Formula & Space group & System & expt. & Theory & Result \\
\hline
Zr₂ZnN & Cmcm & - & - & anisotropic Eliashberg theory in PBEsol & anisotropic Eliashberg Tc 4.2 K \\
TaI₂Cl₂ & Immm & - & - & r²SCAN+rVV10 & heat of formation -1.1 eV per atom \\
2H-SnS2 & P-3m1 & temperature: 600, doping: 20 & - & a relaxation time of 10 fs in r²SCAN with spin-orbit coupling & power factor S²σ at optimal electron doping at 600 K for a relaxation time of 10 fs 54.9 μW/(cm K²); maximum p-type power factor at 600 K (τ = 10 fs) 91.6 μW/(cm K²) \\
Y₂MgH₂ & I4/mmm & - & - & r²SCAN & net spin moment 0.0 μB/atom \\
MnCoAl2 & P4/mmm & - & - & r²SCAN & largest atom-resolved magnetic moment 2.90 μB; magnetization 0.60 T; modulus of the electron spin polarization P(EF) 10 %; E(lowest non-FM order) − E(FM) 58 meV per magnetic atom \\
CaHgB₄O₈ & P1̄ & - & - & HSE06 & average volume per atom 12 Å^3/atom \\
CaAuSCl & Cmme & - & - & r²SCAN+rVV10 & heat of formation -1.6 eV per atom \\
Pb3O2(CO3) & Pnma & - & formation enthalpy = -1142 kJ/mol (298 K) & r²SCAN & heat of formation -1.4 eV per atom \\